First-principles data

crystal  space group  case  theory  remark  result
O3 W1  P2$_{1}$/c  germanium dopant on a tungsten site  r²SCAN with HSE06 band edges  a further charge may be stable  highest stable charge 3 e; lowest stable charge -2 e
bare Ru(0001)  -  reaction PC4H11O3* + PC4H10O3* → P2C8H19O5* + H2O* at a full inhibitor layer of butylphosphonic acid (bound by BuPO3H2 → PC4H10O3* + ½ H2; 5.7 per nm²), 1.57 nm² cell  optB88-vdW//r²SCAN+rVV10  r2SCAN+rVV10 missed its lab check on layers' densities and losses; a lower path may exist; other bonds change too  activation barrier 1.58 eV